Simulation summary

formula, case, method, remark, Mo 3d5/2 core-level binding energy relative to EF (calibrated against one experimental peak) [eV], ΔBE(Mo 3d5/2) vs. the substrate peak [eV]
bare Mo(110) slab, "surface Mo atom (bonded to 10 Mo, and to Mo and Cl of the adsorbate; level with the adsorbate-free surface's top heavy atom) beside intact adsorbed MoO2Cl2, adsorbed at an areal density of 0.89/nm²", PBEsol ΔSCF on r2SCAN+rVV10 geometries, "its lab check passed, but had no case like this; partly dissociated, with a bond stretched by over 18%; at best metastable, as a reacted form is lower", 227.57, -0.32